compound	space group	system	theory	remark	result
BaF2 bulk	Fm-3m	etch reaction BaF2(s) + Hacac(g) → BaF(acac)(g) + HF(g)	RPBE//r²SCAN+rVV10	only r2SCAN+rVV10 has a lab check's verdict	overall energy of reaction per atom etched 2.65 eV
alpha-Al2O3	R-3c	N on O's site, in its lowest form at each charge	DD-r²SCAN	the supercell may bias an open shell's anisotropy; not checked against measurements	lowest eigenvalue of the elastic dipole tensor in charge state 0 (positive for lattice expansion) -0.1 eV; median of the three elastic dipole tensor eigenvalues for the defect with charge 0 (positive when the crystal tends to expand) 5.5 eV; largest principal value of the elastic dipole tensor in charge state 0 (positive for lattice expansion) 7.0 eV
polar orthorhombic (Pca21) ZrO2 with Y on 12.5% of the cation sites and compensating vacancies on 3.12% of the O sites, with the dopants filling adjacent cation planes in turn, normal to the polar phase's a axis	-	stress-free, Zr28Y4O62 cell, single domain, axis 1 the long one and 3 along the polarization as counted from fluorite	HSE06	not checked against measurements; the polar phase is strongly distorted	piezoelectric coefficient d33 -1.7 pm/V; piezoelectric coefficient d31 0.7 pm/V; piezoelectric coefficient d32 -2.3 pm/V; piezoelectric coefficient d15 2.4 pm/V; piezoelectric coefficient d24 21.9 pm/V; effective piezoelectric coefficient d33,f of a clamped film along c -2.26 pm/V
zinc-blende InP	F-43m	interstitial P, in its lowest form at each charge	HSE06	-	(0/-1) charge transition level above the VBM at -1.5% hydrostatic volume change 1.280 eV; defect level E(0/-1) − Ev in the most stable orientation, uniaxially stressed along [110] to -1% strain 1.242 eV; defect level E(0/-1) − Ev in the most stable orientation, uniaxially stressed along [110] to +1% strain 1.254 eV
amorphous SiO2 surface with F at an areal density of 4.1 atoms/nm²	-	Hf atom (bonded to 4 Cl, and to F of the surface) of intact adsorbed HfCl4, adsorbate coverage of 0.69 per nm²	PBEsol ΔSCF on r²SCAN+rVV10 geometries	its lab check passed, but had no case like this; one small patch, and a learned potential made the glass; the surface is metastable, as it has a lower form; its calibration, in a metal, may not carry over; less sure for a transition metal in a compound	Hf 4f7/2 binding energy (referenced to the vacuum level of the adsorbate-free surface, calibrated to one measured line) 23.21 eV
bare amorphous InGaZnO4	-	C atom (bonded to 3 H and C; C-C 1.51 Å) of intact adsorbed AlMe2(OiPr), coverage 0.86 per nm²	r²SCAN ΔSCF on r²SCAN+rVV10 geometries	its lab check passed, but had no case like this; one small patch, and a learned potential made the glass	C 1s binding energy (referenced to the vacuum level of the adsorbate-free surface, calibrated to one measured line) 290.45 eV
CuAl2	No. 140	interstitial aluminum	PBEsol	the same calculation in r2SCAN missed its lab check on diffusion in compounds; its lowest form is Al on Cu's site plus Cu interstitial	basal-plane migration energy 0.82 eV; activation energy for diffusion in the basal plane (formation + migration), stoichiometric crystal at 300 °C 2.37 eV; migration energy in the basal plane, referenced to the lowest-energy metastable state on the migration path 0.17 eV; Em along c 1.07 eV; c-axis diffusion activation energy Q, E_f + Em, stoichiometric composition at 300 °C 2.62 eV; migration barrier along the c axis relative to the lowest metastable state on the path 0.42 eV
CsCl-type LiAg	-	-	r²SCAN with spin–orbit coupling	not checked against measurements	e-ph coupling constant 0.430; transport EPC constant λtr 0.426; ω_log 8.00 meV